Computed values

When the (11-20) surface of Zr2C (zirconium carbide) (space group R-3m) (5.0 Å thick) is calculated with DFT-LDA, the calculated energy band gap is 0.0 eV.